Q: What does LDA give for an anatase TiO2 supercell of 24 formula units with 2 Ti replaced by Y and 1 O vacancy (lowest arrangement found, stress-free, space group Pm, the ideal anatase cell's axes a ≤ b, single domain at 0 K and fixed strain) (remark: the same calculation in r2SCAN+rVV10 missed its lab check)?
A: The permittivity between fields of ±1 MV/cm (along b) is 76.9, the polarization induced by 1 MV/cm (along b, in the stiffer sense) is 5.78 μC/cm², the energy density stored at 1 MV/cm (along b, in the stiffer sense) is 2.43 J/cm³, the polarization induced by 1 MV/cm (along b, in the softer sense) is 7.67 μC/cm² and the energy density stored at 1 MV/cm (along b, in the softer sense) is 2.47 J/cm³.

Q: What does r²SCAN+rVV10 with PBEsol's Born charges and ε∞ give for rutile TiO2 with 1 B for Ti and 1 interstitial H in 16 formula units (lowest arrangement found, stress-free, space group P1, the ideal rutile cell's axes a ≤ b, single domain at 0 K and fixed strain) (remark: this method missed its lab check; the rutile cell can't hold a distortion that may lower it; the cell is polar, so this may be a frozen ferroelectric's response; undoped rutile TiO2 comes out much too soft)?
A: The permittivity between fields of ±1 MV/cm (along c) is 154, the polarization induced by 1 MV/cm (along c, in the stiffer sense) is 13.42 μC/cm², the energy density stored at 1 MV/cm (along c, in the stiffer sense) is 6.39 J/cm³, the polarization induced by 1 MV/cm (along c, in the softer sense) is 13.67 μC/cm² and the energy density stored at 1 MV/cm (along c, in the softer sense) is 6.53 J/cm³.

Q: What does r²SCAN+rVV10 with PBEsol's Born charges and ε∞ give for an anatase cell of 16 TiO2 units with 1 Gd and 1 Ta occupying Ti positions (lowest arrangement found, stress-free, space group P1, the ideal anatase cell's axes a ≤ b, single domain at 0 K and fixed strain) (remark: this method missed its lab check; seems to include a switch that may be irreversible; the cell is polar, so this may be a frozen ferroelectric's response)?
A: The permittivity between fields of ±1 MV/cm (along b) is 81.2, the polarization induced by 1 MV/cm (along b, in the stiffer sense) is 4.71 μC/cm², the energy density stored at 1 MV/cm (along b, in the stiffer sense) is 2.33 J/cm³, the polarization induced by 1 MV/cm (along b, in the softer sense) is 9.49 μC/cm² and the energy density stored at 1 MV/cm (along b, in the softer sense) is 2.82 J/cm³.

Task: estimate the r²SCAN+rVV10 with PBEsol's Born charges and ε∞ result for perovskite SrZrO3 with 1 In for Zr and 1 Nb for Zr in 8 formula units (lowest arrangement found, stress-free, space group P-1, pseudocubic axes a ≤ b ≤ c, single domain at 0 K and fixed strain) (remark: not checked against measurements).
Answer: permittivity between fields of ±1 MV/cm (along a) 43.4, polarization induced by 1 MV/cm (along a) 3.76 μC/cm² and energy density stored at 1 MV/cm (along a) 1.86 J/cm³

Q: What does r²SCAN+rVV10 with PBEsol's Born charges and ε∞ give for perovskite BaZrO3 with 1 In for Zr and 1 Nb for Zr in 8 formula units (lowest arrangement found, stress-free, space group P-1, pseudocubic axes a ≤ b ≤ c, single domain at 0 K and fixed strain) (remark: not checked against measurements; its symmetry isn't settled)?
A: The permittivity between fields of ±1 MV/cm (along a) is 64.2, the polarization induced by 1 MV/cm (along a) is 5.60 μC/cm² and the energy density stored at 1 MV/cm (along a) is 2.66 J/cm³.

Task: estimate the LDA result for TiO2 (anatase, 16 f.u.) with Lu on 1 of the Ti sites and F on 1 of the O sites (lowest arrangement found, stress-free, space group Pmm2, the ideal anatase cell's axes a ≤ b, single domain at 0 K and fixed strain) (remark: the same calculation in r2SCAN+rVV10 missed its lab check; functionals disagree on whether it's polar; the cell is polar, so this may be a frozen ferroelectric's response).
Answer: permittivity between fields of ±1 MV/cm (along b) 69.4, polarization induced by 1 MV/cm (along b) 6.05 μC/cm² and energy density stored at 1 MV/cm (along b) 2.76 J/cm³

Task: estimate the GGA-PBEsol result for rock-salt MgO with 2 Hf for Mg and 2 Mg vacancies in 16 formula units (lowest arrangement found, stress-free, space group C2/m, pseudocubic axes a ≤ b ≤ c, single domain at 0 K and fixed strain) (remark: not checked against measurements; r2SCAN+rVV10 misses the rise in permittivity seen in real (Be,Mg)O films).
Answer: permittivity between fields of ±1 MV/cm (along c) 14.2, polarization induced by 1 MV/cm (along c) 1.17 μC/cm² and energy density stored at 1 MV/cm (along c) 0.59 J/cm³

Task: estimate the GGA-PBEsol result for rock-salt MgO with 4 Ga for Mg and 2 Mg vacancies in 16 formula units (lowest arrangement found, stress-free, space group C2/m, pseudocubic axes a ≤ b ≤ c, single domain at 0 K and fixed strain) (remark: not checked against measurements; r2SCAN+rVV10 misses the rise in permittivity seen in real (Be,Mg)O films).
Answer: permittivity between fields of ±1 MV/cm (along c) 24.9, polarization induced by 1 MV/cm (along c) 2.12 μC/cm² and energy density stored at 1 MV/cm (along c) 1.05 J/cm³

Task: estimate the GGA-PBEsol result for Sn-substituted Ruddlesden-Popper Sr5Ti4O13 (1 Sn on Ti sites per 2 f.u.) (stress-free, space group P1, the ideal Ruddlesden-Popper cell's axes a ≤ b, single domain at 0 K and fixed strain) (remark: the same calculation in r2SCAN+rVV10 missed its lab check; functionals disagree on whether it's polar; the cell is polar, so this may be a frozen ferroelectric's response).
Answer: permittivity between fields of ±1 MV/cm (along b) 143, polarization induced by 1 MV/cm (along b, in the stiffer sense) 11.06 μC/cm², energy density stored at 1 MV/cm (along b, in the stiffer sense) 4.37 J/cm³, polarization induced by 1 MV/cm (along b, in the softer sense) 14.17 μC/cm² and energy density stored at 1 MV/cm (along b, in the softer sense) 4.40 J/cm³

Q: What does r²SCAN+rVV10 with PBEsol's Born charges and ε∞ give for perovskite-type SrTiO3 in which bismuth replaces 4 of the strontium atoms and scandium replaces 4 of the titanium atoms in 8 formula units (one quasi-random cell, stress-free, space group Cc, pseudocubic axes a ≤ b ≤ c, single domain at 0 K and fixed strain) (remark: this method missed its lab check; the cell is polar, so this may be a frozen ferroelectric's response; omits the quantum motion that keeps real SrTiO3 non-polar)?
A: The permittivity between fields of ±1 MV/cm (along a) is 60.4, the polarization induced by 1 MV/cm (along a, in the stiffer sense) is 4.90 μC/cm², the energy density stored at 1 MV/cm (along a, in the stiffer sense) is 2.41 J/cm³, the polarization induced by 1 MV/cm (along a, in the softer sense) is 5.62 μC/cm² and the energy density stored at 1 MV/cm (along a, in the softer sense) is 2.87 J/cm³.

Q: What does r²SCAN+rVV10 with PBEsol's Born charges and ε∞ give for a perovskite CaTiO3 supercell of 8 formula units with 1 Ti replaced by In and another 1 by Nb (lowest arrangement found, stress-free, space group P1, pseudocubic axes a ≤ b ≤ c, single domain at 0 K and fixed strain) (remark: this method missed its lab check; seems to include a switch that may be irreversible; the cell is polar, so this may be a frozen ferroelectric's response; r2SCAN+rVV10 overestimates undoped CaTiO3's permittivity)?
A: The permittivity between fields of ±1 MV/cm (along a) is 156, the polarization induced by 1 MV/cm (along a, in the stiffer sense) is 10.58 μC/cm², the energy density stored at 1 MV/cm (along a, in the stiffer sense) is 4.43 J/cm³, the polarization induced by 1 MV/cm (along a, in the softer sense) is 16.86 μC/cm² and the energy density stored at 1 MV/cm (along a, in the softer sense) is 5.81 J/cm³.

Q: What does GGA-PBEsol give for a coherent rutile TiO2/ZrO2 multilayer with periodic (100) stacking (7 and 1 cation planes in turn, stress-free, space group P2, the ideal rutile cell's axes, single domain at 0 K and fixed strain) (remark: the same calculation in r2SCAN+rVV10 missed its lab check; the rutile cell can't hold a distortion that may lower it; functionals disagree on whether it's polar; the cell is polar, so this may be a frozen ferroelectric's response; undoped rutile TiO2 comes out much too soft)?
A: The permittivity between fields of ±1 MV/cm (normal to the layers) is 133, the polarization induced by 1 MV/cm (normal to the layers) is 11.73 μC/cm² and the energy density stored at 1 MV/cm (normal to the layers) is 5.96 J/cm³.

Q: What does GGA-PBEsol give for rutile TiO2 with 1 Ga for Ti and 1 P for Ti in 16 formula units (lowest arrangement found, stress-free, space group P1, the ideal rutile cell's axes a ≤ b, single domain at 0 K and fixed strain) (remark: the same calculation in r2SCAN+rVV10 missed its lab check; the rutile cell can't hold a distortion that may lower it; seems to include a switch that may be irreversible; the cell is polar, so this may be a frozen ferroelectric's response; undoped rutile TiO2 comes out much too soft)?
A: The permittivity between fields of ±1 MV/cm (along c) is 191, the polarization induced by 1 MV/cm (along c, in the stiffer sense) is 12.66 μC/cm², the energy density stored at 1 MV/cm (along c, in the stiffer sense) is 6.18 J/cm³, the polarization induced by 1 MV/cm (along c, in the softer sense) is 21.07 μC/cm² and the energy density stored at 1 MV/cm (along c, in the softer sense) is 7.77 J/cm³.

Task: estimate the GGA-PBEsol result for rutile-type TiO2 incorporating 1 Zn on the Ti sublattice and 1 Zn in the interstices per 16 formula units (lowest arrangement found, stress-free, space group Cm, the ideal rutile cell's axes a ≤ b, single domain at 0 K and fixed strain) (remark: the same calculation in r2SCAN+rVV10 missed its lab check; the rutile cell can't hold a distortion that may lower it; undoped rutile TiO2 comes out much too soft).
Answer: permittivity between fields of ±1 MV/cm (along c) 171, polarization induced by 1 MV/cm (along c) 15.04 μC/cm² and energy density stored at 1 MV/cm (along c) 7.20 J/cm³

Task: estimate the r²SCAN+rVV10 with PBEsol's Born charges and ε∞ result for perovskite SrHfO3 with 1 Ce for Hf in 8 formula units (stress-free, space group P-1, pseudocubic axes a ≤ b ≤ c, single domain at 0 K and fixed strain) (remark: not checked against measurements).
Answer: permittivity between fields of ±1 MV/cm (along a) 31.1, polarization induced by 1 MV/cm (along a) 2.67 μC/cm² and energy density stored at 1 MV/cm (along a) 1.33 J/cm³

Task: estimate the r²SCAN+rVV10 with PBEsol's Born charges and ε∞ result for perovskite PbTiO3 ((111) film at +2% biaxial strain, space group Cm, pseudocubic axes a ≤ b ≤ c, single domain at 0 K and fixed strain) (remark: this method missed its lab check; the cell is polar, so this may be a frozen ferroelectric's response).
Answer: permittivity between fields of ±1 MV/cm (normal to the film) 162, polarization induced by 1 MV/cm (normal to the film, in the stiffer sense) 13.12 μC/cm² and energy density stored at 1 MV/cm (normal to the film, in the stiffer sense) 6.44 J/cm³